gas-phase ligand exchange In(CH3)3 + Si(CH3)3(N(CH3)2) → In(N(CH3)2)(CH3)2 + Si(CH3)4
functional: PW6B95-D3(BJ)//ωB97X-D3(BJ)
remark: not checked against measurements
298 K activation enthalpy for the singlet channel measured from the separated-reactant asymptote: 113.1 kJ/mol

In(CH₃)₃ + PH₃ → In(CH₃)₂(PH₂) + CH₄ (gas-phase protonolysis)
functional: r2SCAN-D4//ωB97X-D3(BJ)
remark: the same calculation in ωB97M-V missed its lab check on activation energies
298 K activation enthalpy for the singlet channel measured from the separated-reactant asymptote: 83.8 kJ/mol

the gas-phase ligand exchange SiF4 + Si(CH3)3(N(CH3)2) → SiF3N(CH3)2 + SiF(CH3)3
functional: PBE0-D3(BJ)//ωB97X-D3(BJ)
remark: not checked against measurements
298 K activation enthalpy for the singlet channel measured from the separated-reactant asymptote: 60.9 kJ/mol

vapor-phase ligand metathesis of SiH₂I₂ with SiCl₄ giving SiHClI₂ and SiHCl₃
functional: r2SCAN-D4//ωB97X-D3(BJ)
remark: not checked against measurements
298 K activation enthalpy for the singlet channel measured from the separated-reactant asymptote: 166.3 kJ/mol

GeClF₃ + HF → GeF₄ + HCl (gas-phase protonolysis)
functional: PBE0-D3(BJ)//ωB97X-D3(BJ)
remark: the same calculation in ωB97M-V missed its lab check on activation energies
298 K activation enthalpy for the singlet channel measured from the separated-reactant asymptote: 84.5 kJ/mol

vapor-phase ligand metathesis of WCl₆ with GeH₄ giving WHCl₅ and GeH₃Cl
functional: ωB97M-V//ωB97X-D3(BJ)
remark: not checked against measurements; part of the path wasn't followed, so the barrier may be higher
298 K activation enthalpy for the singlet channel measured from the separated-reactant asymptote: 90.5 kJ/mol

gas-phase ligand exchange InF3 + Si(CH3)3(N(CH3)2) → In(N(CH3)2)F2 + SiF(CH3)3
functional: PW6B95-D3(BJ)//ωB97X-D3(BJ)
remark: not checked against measurements
298 K activation enthalpy for the singlet channel measured from the separated-reactant asymptote: -64.6 kJ/mol

insertion channel of the gas-phase SiF₂ + SiH₂I₂ reaction leading to SiH₂ISiF₂I
functional: PW6B95-D3(BJ)//ωB97X-D3(BJ)
remark: the same calculation in ωB97M-V missed its lab check on activation energies
298 K activation enthalpy for the singlet channel measured from the separated-reactant asymptote: 39.3 kJ/mol

SiI₃CH₃ + HI → SiI₄ + CH₄ (gas-phase protonolysis)
functional: r2SCAN-D4//ωB97X-D3(BJ)
remark: the same calculation in ωB97M-V missed its lab check on activation energies
298 K activation enthalpy for the singlet channel measured from the separated-reactant asymptote: 200.7 kJ/mol

gas-phase oxidative addition of CH₃OH to RhCl(PF₃) to form RhH(CH₃O)Cl(PF₃)
functional: PBE0-D3(BJ)//ωB97X-D3(BJ)
remark: the same calculation in ωB97M-V missed its lab check on activation energies
TS enthalpy relative to isolated reactants (triplet surface, T = 298 K): 111.5 kJ/mol

vapor-phase ligand metathesis of WH₃Cl₂ with SiH₄ giving WH₄Cl and SiH₃Cl
functional: ωB97M-V//ωB97X-D3(BJ)
remark: not checked against measurements; strong spin-orbit coupling is left out
enthalpy barrier at 298 K with respect to the free reactants on the doublet potential energy surface: 66.5 kJ/mol

gas-phase silylation Co(EtCp)2 + SiH4 → Co(EtCp)(SiH3) + EtCpH, EtCpH: 1-ethylcyclopentadiene
functional: ωB97M-V//ωB97X-D3(BJ)
remark: not checked against measurements; the saddle lies below the separated products; part of the path wasn't followed, so the barrier may be higher
enthalpy barrier at 298 K with respect to the free reactants on the doublet potential energy surface: 137.5 kJ/mol

vapor-phase ligand metathesis of GeCl₂(CH₃)₂ with Al(CH₃)₃ giving GeCl(CH₃)₃ and Al(CH₃)₂Cl
functional: ωB97M-V//ωB97X-D3(BJ)
remark: not checked against measurements
298 K activation enthalpy for the singlet channel measured from the separated-reactant asymptote: 57.0 kJ/mol

gas-phase protolysis Co(EtCp)2 + HCl → Co(EtCp)Cl + EtCpH, EtCpH: 1-ethylcyclopentadiene
functional: PBE0-D3(BJ)//ωB97X-D3(BJ)
remark: the same calculation in ωB97M-V missed its lab check on activation energies; part of the path wasn't followed, so the barrier may be higher
enthalpy change from separated reactants to the quartet-path TS at 298 K: 38.1 kJ/mol

gas-phase oxidative addition of H₂O to RuCl₂(CO)₂ to form RuH(OH)Cl₂(CO)₂
functional: CCSD(T)//ωB97X-D3(BJ)
remark: the same calculation in ωB97M-V missed its lab check on activation energies; its basis overbinds saddles with such heavy atoms, so the barrier is probably too low
298 K activation enthalpy for the singlet channel measured from the separated-reactant asymptote: 112.5 kJ/mol

gas-phase abstraction process Al(CH₃CH(CH₃)O)(CH₃)₂ + H → Al(CH₃CH(CH₂)O)(CH₃)₂ + H₂
functional: r2SCAN-D4//ωB97X-D3(BJ)
remark: the same calculation in ωB97M-V missed its lab check on activation energies
enthalpy barrier at 298 K with respect to the free reactants on the doublet potential energy surface: 2.6 kJ/mol

gas-phase oxidative addition Ru(cymene) + HF → RuH(cymene)F, cymene: p-cymene
functional: PW6B95-D3(BJ)//ωB97X-D3(BJ) (ωB97X-V for some structures)
remark: the same calculation in ωB97M-V missed its lab check on activation energies
TS enthalpy relative to isolated reactants (triplet surface, T = 298 K): 26.0 kJ/mol

vapor-phase ligand metathesis of CoCl₂ with SiH(CH₃)₃ giving CoHCl and SiCl(CH₃)₃
functional: PW6B95-D3(BJ)//ωB97X-D3(BJ)
remark: not checked against measurements; the saddle lies below the separated products
enthalpy change from separated reactants to the quartet-path TS at 298 K: 43.2 kJ/mol

the gas-phase ligand exchange TiH(CH3)Cl2 + SiH4 → TiH2(CH3)Cl + SiH3Cl
functional: ωB97M-V//ωB97X-D3(BJ)
remark: not checked against measurements; the saddle lies below the separated products
298 K activation enthalpy for the singlet channel measured from the separated-reactant asymptote: 98.7 kJ/mol

the gas-phase oxygen transfer Rh(C2H4)2(acac) + N2O → RhO(C2H4)2(acac) + N2, acac: acetylacetonate
functional: r2SCAN-D4//ωB97X-D3(BJ)
remark: the same calculation in ωB97M-V missed its lab check on activation energies; a far lower saddle may exist
TS enthalpy relative to isolated reactants (triplet surface, T = 298 K): 156.7 kJ/mol

gas-phase protolysis Pt(acac)2 + HN(CH3)2 → Pt(N(CH3)2)(acac) + Hacac, Hacac: acetylacetone (enol), acac: acetylacetonate
functional: PW6B95-D3(BJ)//ωB97X-D3(BJ)
remark: the same calculation in ωB97M-V missed its lab check on activation energies
298 K activation enthalpy for the singlet channel measured from the separated-reactant asymptote: 94.8 kJ/mol

gas-phase abstraction Ti(N(CH3)2)2Cl2 + NH2 → Ti(CH3NCH2)(N(CH3)2)Cl2 + NH3
functional: PBE0-D3(BJ)//ωB97X-D3(BJ)
remark: the same calculation in ωB97M-V missed its lab check on activation energies
enthalpy barrier at 298 K with respect to the free reactants on the doublet potential energy surface: -9.5 kJ/mol

gas-phase protolysis Ni(CH2CHCH2)Cp + HBr → NiCpBr + CH3CHCH2
functional: PW6B95-D3(BJ)//ωB97X-D3(BJ)
remark: the same calculation in ωB97M-V missed its lab check on activation energies
TS enthalpy relative to isolated reactants (triplet surface, T = 298 K): 58.8 kJ/mol

gas-phase protolysis Pt(MeCp)(CH3)3 + CH3SH → Pt(CH3S)(MeCp)(CH3)2 + CH4
functional: PBE0-D3(BJ)//ωB97X-D3(BJ)
remark: the same calculation in ωB97M-V missed its lab check on activation energies
298 K activation enthalpy for the singlet channel measured from the separated-reactant asymptote: 111.2 kJ/mol